Computed values

formula; symmetry; system; method; remark; result
α-quartz SiO2; P3221; P on Si's site next to interstitial H, net spin 1 μB at charge -1 and 0 μB at charge -2, in a metastable form at charge -1; r2SCAN; "one charge is never the lowest (negative U); the pair isn't bound at some charges; such energies were too low in their lab check"; "Eem^vert (e⁻ capture, initial q = -1) 0.79 eV; vertical photoionization energy for electron emission from charge state -2 3.94 eV; Eem^vert (h⁺ capture, initial q = -2) 2.66 eV; vertical photoionisation energy for hole release from charge state -1 5.82 eV"
diamond cubic Si; -; germanium–nitrogen defect pair (Ge_Si–N_i), net spin 1 μB at charge 0 and 0 μB at charge -1, in a metastable form at charge 0; HSE06; such energies were too low in their lab check; "Eem^vert (e⁻ capture, initial q = 0) 0.64 eV; vertical photoionization energy for electron emission from charge state -1 0.93 eV; Eem^vert (h⁺ capture, initial q = -1) 0.21 eV; vertical photoionisation energy for hole release from charge state 0 0.50 eV"
α-Al2O3; -; molybdenum at an interstitial site (Mo_i), net spin 3 μB at charge +3 and 2 μB at charge +2; HSE06; "the same atoms are lower as another defect; such energies were too low in their lab check"; "Eem^vert (e⁻ capture, initial q = +3) 3.82 eV; vertical photoionization energy for electron emission from charge state +2 6.56 eV; Eem^vert (h⁺ capture, initial q = +2) 1.55 eV; vertical photoionisation energy for hole release from charge state +3 4.29 eV"
4H-CSi; -; scandium–hydrogen defect pair (Sc_Si–H_i), on the quasi-cubic site of Si, net spin 1 μB at charge -1 and 0 μB at charge -2, in a metastable form at charge -1; DD-r²SCAN; "one charge is never the lowest (negative U); such values missed their lab check"; "Eem^vert (e⁻ capture, initial q = -1) 1.34 eV; vertical photoionization energy for electron emission from charge state -2 2.50 eV; Eem^vert (h⁺ capture, initial q = -2) 1.00 eV; vertical photoionisation energy for hole release from charge state -1 2.16 eV"
bixbyite In2O3; Ia-3; indium-site mercury (Hg_In), on the In site with 6 O neighbours at a mean 2.19 Å, net spin 0 μB at charge +1 and 1 μB at charge 0; HISS; "a lower electronic state was found; the host also self-traps holes; such values missed their lab check"; "Eem^vert (h⁺ capture, initial q = 0) 0.22 eV; vertical photoionisation energy for hole release from charge state +1 2.45 eV"
hexagonal La2O3; -; lanthanum-site cobalt (Co_La), net spin 4 μB at charge 0 and 3 μB at charge -1; r2SCAN; such energies were too low in their lab check; "Eem^vert (e⁻ capture, initial q = 0) 1.38 eV; vertical photoionization energy for electron emission from charge state -1 3.52 eV"
zincblende InP; F-43m; indium-site manganese (Mn_In), net spin 4 μB at charge 0 and 5 μB at charge -1; DD-r²SCAN; "depends on the cell's size; such values missed their lab check"; "Eem^vert (e⁻ capture, initial q = 0) 1.16 eV; vertical photoionization energy for electron emission from charge state -1 1.29 eV; Eem^vert (h⁺ capture, initial q = -1) 0.19 eV; vertical photoionisation energy for hole release from charge state 0 0.32 eV"
wurtzite AlN; P63mc; Pt on Al's site, net spin 2 μB at charge +1 and 3 μB at charge 0; HISS; such values missed their lab check; "Eem^vert (e⁻ capture, initial q = +1) 3.75 eV; vertical photoionization energy for electron emission from charge state 0 5.51 eV; Eem^vert (h⁺ capture, initial q = 0) 1.11 eV; vertical photoionisation energy for hole release from charge state +1 2.87 eV"
c-BN; -; boron-site manganese (Mn_B), net spin 3 μB at charge +1 and 4 μB at charge 0, in a metastable form at charge +1; HSE06; such energies were too low in their lab check; "Eem^vert (e⁻ capture, initial q = +1) 3.63 eV; vertical photoionization energy for electron emission from charge state 0 4.77 eV; Eem^vert (h⁺ capture, initial q = 0) 1.02 eV; vertical photoionisation energy for hole release from charge state +1 2.16 eV"
cubic O3Y2; -; oxygen-site nitrogen (N_O), net spin 1 μB at charge 0 and 0 μB at charge -1; HSE06; such energies were too low in their lab check; "Eem^vert (e⁻ capture, initial q = 0) 2.13 eV; vertical photoionization energy for electron emission from charge state -1 4.29 eV"
anatase TiO2; I41/amd; N on O's site, net spin 1 μB at charge 0 and 0 μB at charge -1; r2SCAN; "one charge is never the lowest (negative U); the host also self-traps holes; such energies were too low in their lab check"; "Eem^vert (h⁺ capture, initial q = -1) 0.07 eV; vertical photoionisation energy for hole release from charge state 0 2.02 eV"
monoclinic HfO2; P21/c; F on O's site next to Lu on Hf's site, on the O site with 3 Hf neighbours at a mean 2.08 Å, net spin 0 μB at charge 0 and 1 μB at charge -1; r2SCAN; "depends on the cell's size; one charge would lose its carrier to a band; the host also self-traps holes; such energies were too low in their lab check"; Eem^vert (h⁺ capture, initial q = -1) 3.97 eV
zincblende AsGa; F-43m; selenium–vacancy defect pair (Se_As–V_As), net spin 0 μB at charge +2 and 1 μB at charge +1; HSE06; "one charge is never the lowest (negative U); the pair isn't bound at some charges; such energies were too low in their lab check"; "Eem^vert (e⁻ capture, initial q = +2) 0.23 eV; vertical photoionization energy for electron emission from charge state +1 1.33 eV; vertical photoionisation energy for hole release from charge state +2 1.12 eV"
baddeleyite (O2Zr); -; zirconium-site gold (Au_Zr), net spin 1 μB at charge 0 and 0 μB at charge -1; DD-r²SCAN; "one charge is never the lowest (negative U); such values missed their lab check"; "Eem^vert (e⁻ capture, initial q = 0) 2.99 eV; vertical photoionization energy for electron emission from charge state -1 5.80 eV"
MgO; Fm-3m; vanadium (V, which isn't a vacancy) on Mg's site, net spin 2 μB at charge +1 and 3 μB at charge 0; HISS; such values missed their lab check; "Eem^vert (e⁻ capture, initial q = +1) 2.25 eV; vertical photoionization energy for electron emission from charge state 0 5.00 eV; Eem^vert (h⁺ capture, initial q = 0) 2.81 eV; vertical photoionisation energy for hole release from charge state +1 5.56 eV"
HfO4Zr; Pc; hafnium-site titanium (Ti_Hf), net spin 1 μB at charge -1 and 2 μB at charge -2; HISS; "the host also self-traps holes; such values missed their lab check"; Eem^vert (h⁺ capture, initial q = -2) 4.58 eV
diamond-cubic Ge; Fd-3m; Al on Ge's site next to Al on Ge's site, net spin 1 μB at charge -1 and 0 μB at charge -2; HSE06; "the pair isn't bound at some charges; such energies were too low in their lab check"; "Eem^vert (e⁻ capture, initial q = -1) 0.30 eV; vertical photoionisation energy for hole release from charge state -1 0.49 eV"
rutile O2Sn; P42/mnm; tin-site chromium (Cr_Sn), net spin 2 μB at charge +2 and 1 μB at charge +1; HISS; "the spin is unsure; such values missed their lab check"; "Eem^vert (e⁻ capture, initial q = +2) 1.70 eV; vertical photoionisation energy for hole release from charge state +2 2.35 eV"
C; Fd-3m; silicon–vacancy defect pair (Si_C–V_C), net spin 1 μB at charge +1 and 2 μB at charge 0; HISS; such values missed their lab check; "Eem^vert (e⁻ capture, initial q = +1) 5.80 eV; vertical photoionisation energy for hole release from charge state +1 0.22 eV"
beta-N4Si3; P63/m; magnesium–titanium defect pair (Mg_Si–Ti_Si), net spin 1 μB at charge -1 and 0 μB at charge -2; r2SCAN; such energies were too low in their lab check; "Eem^vert (e⁻ capture, initial q = -1) 3.41 eV; vertical photoionisation energy for hole release from charge state -1 1.58 eV"
cubic GaP; -; gallium-site silver (Ag_Ga), net spin 2 μB at charge 0 and 1 μB at charge -1; DD-r²SCAN; "the spin is unsure; such values missed their lab check"; "Eem^vert (e⁻ capture, initial q = 0) 1.71 eV; vertical photoionization energy for electron emission from charge state -1 1.95 eV; Eem^vert (h⁺ capture, initial q = -1) 0.41 eV; vertical photoionisation energy for hole release from charge state 0 0.64 eV"
monoclinic Ga2O3; -; gallium-site osmium (Os_Ga), on the Ga site with 6 O neighbours at a mean 2.00 Å, net spin 2 μB at charge +1 and 1 μB at charge 0; HISS; such values missed their lab check; "Eem^vert (e⁻ capture, initial q = +1) 0.56 eV; vertical photoionization energy for electron emission from charge state 0 2.34 eV"
GaInO4Zn; P2/m; lithium–tin defect pair (Li_Zn–Sn_In), with its cations ordered, on the In site with 6 O neighbours at a mean 2.19 Å, net spin 1 μB at charge +1 and 0 μB at charge 0, in a metastable form at charge +1; HISS; "the pair isn't bound at some charges; such values missed their lab check"; "Eem^vert (e⁻ capture, initial q = +1) 1.89 eV; vertical photoionisation energy for hole release from charge state +1 2.15 eV"
wurtzite BeO; P63mc; beryllium vacancy (V_Be), net spin 3 μB at charge +1 and 2 μB at charge 0; r2SCAN; such energies were too low in their lab check; "Eem^vert (e⁻ capture, initial q = +1) 7.43 eV; vertical photoionisation energy for hole release from charge state +1 1.13 eV"